Calculated properties

* TaAs (I41md), (100) surface, 3.5 Å film: PET-OMat-S (machine-learned potential) surface formation energy 1.7 J m⁻²
* monoclinic Co3Al4 (C2/m), (001) facet, 4.5 Å thin film: DFT-PBE (remark: doubtful: it includes the strain energy of another functional's geometry) surface formation energy 1.8 J m⁻²
* BaCuSbF (P4/nmm), (100) surface, 4.5 Å film: PET-OMAD-S (machine-learned potential) surface formation energy 0.4 J m⁻²
* InCu2Sb (P-6m2), (11-20) surface, 12.6 Å film: DFT-PBE surface formation energy 0.7 J m⁻²
* InLiO (P4/mmm), (110) surface, 8.3 Å film: DFT (LDA) surface formation energy 0.6 J m⁻²
* TiNbSi4 (Amm2), (010) surface, 3.5 Å film: DFT-PBEsol surface formation energy 2.3 J m⁻²
* orthorhombic ordered Sc0.5Ga0.5N (Pmn2_1), (100) facet, 6.7 Å thin film: PET-OMAD-S+D3(BJ) (machine-learned potential) surface formation energy 1.9 J m⁻²
* HfTiGe2Si2 (C2), (100) surface, 4.4 Å film: RPBE (remark: doubtful: it includes the strain energy of another functional's geometry) surface formation energy 1.1 J m⁻²
* zinc-blende GaN, (110) facet, 9.5 Å thin film: r²SCAN+SOC (remark: doubtful: it includes the strain energy of another functional's geometry) surface formation energy 2.0 J m⁻²
* cubic Ag3Pd (Pm-3m), (111) facet, 9.4 Å thin film: MACE-MPA-0 (machine-learned potential) surface formation energy 0.8 J m⁻²
* monoclinic Ni2Cu5 (C2/m), (100) facet, 8.2 Å thin film: DFT-r2SCAN surface formation energy 2.0 J m⁻²
* orthorhombic RuNiSi2 (Pmn2_1), (010) facet, 16.4 Å thin film: DFT-PBE surface formation energy 2.7 J m⁻²
* Nb2S5 (Pmmn), (010) surface, 7.5 Å film: DFT (LDA) surface formation energy 0.6 J m⁻²
* zinc-blende BN, (110) facet, 5.1 Å thin film: rSCAN (remark: doubtful: it includes the strain energy of another functional's geometry) surface formation energy 2.9 J m⁻²
* rhombohedral GeSb2Se2Te2 (R-3m), (10-11) facet, 3.5 Å thin film: DFT-r2SCAN surface formation energy 0.3 J m⁻²
* FeB-type LaSi (Pnma), (010) facet, 8.0 Å thin film: PET-MAD-S 1.6 (machine-learned potential) surface formation energy 1.0 J m⁻²
* α-NiS (P63/mmc), (11-20) surface, 8.5 Å film: r²SCAN+rVV10 (remark: doubtful: it includes the strain energy of another functional's geometry) surface formation energy 0.8 J m⁻²
* epsilon-Cu3Sn (Pmmn), (100) surface, 8.5 Å film: PBEsol+D3(BJ) (remark: doubtful: it includes the strain energy of another functional's geometry) surface formation energy 1.9 J m⁻²
* tetragonal Pb3SSeTe (I4mm), (100) facet, 6.5 Å thin film: SevenNet-l3i5 (machine-learned potential) surface formation energy 0.3 J m⁻²
* orthorhombic FeNiB (Fmmm), (110) facet, 3.6 Å thin film: PET-OMat-S (machine-learned potential) surface formation energy 2.3 J m⁻²
* monoclinic Cu5Zn2 (C2/m), (001) facet, 17.5 Å thin film: DFT-PBEsol surface formation energy 1.8 J m⁻²
* rhombohedral Cd2Zn3S3Te2 (R3m), (11-20) facet, 8.2 Å thin film: SevenNet-l3i5 (machine-learned potential) surface formation energy 0.1 J m⁻²
* HfZrN2 (C2/m), (010) surface, 4.8 Å film: DFT-PBE (remark: doubtful: it includes the strain energy of another functional's geometry) surface formation energy 2.8 J m⁻²
* MnP-type CrP (Pnma), (010) surface, 6.0 Å film: DFT-PBE (remark: doubtful: it includes the strain energy of another functional's geometry) surface formation energy 2.1 J m⁻²
* InGaTe5 (I-4), (100) surface, 4.0 Å film: DFT-PBEsol surface formation energy 0.3 J m⁻²
* trigonal BaCa2S3 (P-3m1), (11-20) facet, 4.1 Å thin film: DFT-PBEsol surface formation energy 0.7 J m⁻²
* monoclinic PtPdSi2 (P2_1/m), (010) facet, 7.1 Å thin film: DFT-r2SCAN (remark: doubtful: it includes the strain energy of another functional's geometry) surface formation energy 1.6 J m⁻²
* In2GaSb3 (P3m1), (11-20) surface, 6.8 Å film: SevenNet-0 (machine-learned potential) surface formation energy 0.3 J m⁻²
* Ti2GaSeS2 (C2), (100) surface, 14.1 Å film: DFT-PBEsol surface formation energy 0.2 J m⁻²
* trigonal Sn2GeSeTe2 (P3m1), (11-20) facet, 8.7 Å thin film: DFT-PBE surface formation energy 0.2 J m⁻²
* low cristobalite (SiO2), (001) facet, 10.6 Å thin film: SevenNet-l3i5 (machine-learned potential) surface formation energy 1.9 J m⁻²; vs measured: SiO2 (amorphous): mean surface energy 0.26 J/m² (296 K, total surface energy, anhydrous, heat of solution)
* NiAs-type CrTe (P63/mmc), (10-10) surface, 7.0 Å film: DFT-PBEsol surface formation energy 0.6 J m⁻²